First-principles data

We ran HSE06 ΔSCF on r2SCAN+rVV10 geometries on a surface Hf atom (bonded to 6 O, and to O of the adsorbate; 1.0 Å below the adsorbate-free surface's top heavy atom) beside the adsorbed product of the step O-Hf(NMe2)3* + H2O → O-Hf(NMe2)2(OH)* + HNMe2 (earlier: Hf(NMe2)4 binds at O-H and loses NMe2 as HNMe2) on hydroxylated monoclinic HfO₂(001) surface (7.6 bridging OH/nm²) (θ = 0.95 nm⁻²) (remark: its lab check passed, but had no case like this; the product may have lower forms; less sure for a transition metal in a compound) and found that its Hf 4f7/2 binding energy shift relative to the substrate peak is -0.06 eV.